DFT results

Formula & Symmetry & Functional & Remark & Formation energy [eV/atom] & experiment \\
\hline
magnesium silver tin selenide (MgAg$_{2}$SnSe$_{4}$) & I$\bar{4}$ & PET-MAD-S 1.6 (machine-learned potential) & - & -0.59 & - \\
BaSrCa2As2O & I4mm & SevenNet-l3i5 (machine-learned potential) & - & -1.73 & - \\
Ga$_{7}$As$_{4}$Sb$_{3}$ & R3 & SevenNet-l3i5 (machine-learned potential) & - & -0.24 & - \\
Hf$_{3}$SSe$_{2}$Te$_{3}$ & P3m1 & r²SCAN+rVV10 & - & -1.30 & - \\
rhenium niobium tungsten selenide (ReNb$_{2}$WSe$_{8}$) & P$\bar{6}$m2 & LDA & doubtful: it includes the strain energy of another functional's geometry & -0.58 & - \\
Mg$_{3}$P$_{2}$O$_{8}$ & Cmce & r²SCAN & - & -2.86 & Mg3P2O8 (farringtonite, P21/c): formation enthalpy -3780.7 kJ/mol (298 K) \\
BeMg$_{5}$S$_{3}$Se$_{3}$ & P3m1 & PET-MAD-S 1.6 (machine-learned potential) & - & -1.45 & - \\
CoGeSi & P63/mmc & WC & doubtful: it includes the strain energy of another functional's geometry & 0.13 & - \\
strontium cadmium chromium oxide (SrCdCr$_{2}$O$_{8}$) & I$\bar{4}$m2 & HSE06 & - & -1.75 & - \\
CaB$_{2}$Se$_{4}$ & Cccm & GGA-PBEsol & - & -0.66 & - \\
CoCu5 & P2/m & LDA & doubtful: it includes the strain energy of another functional's geometry & 0.08 & - \\
Bi2S2Se & R-3m & rMS-RPBEl & doubtful: it includes the strain energy of another functional's geometry & -0.21 & - \\
Ti2Ni4CdGa & P4/mmm & HSE06 & - & -0.24 & - \\
Sb2S2Se & R3m & HSE06+D3(BJ) & - & -0.29 & - \\
tetragonal URh₂Sn₂ & I4/mmm, no. 139 & SevenNet-0 (machine-learned potential) & not the ground state & -0.23 & - \\
ruthenium zirconium niobium nitride (RuZrNbN$_{2}$) & R3m & revTPSS & doubtful: it includes the strain energy of another functional's geometry & -0.78 & - \\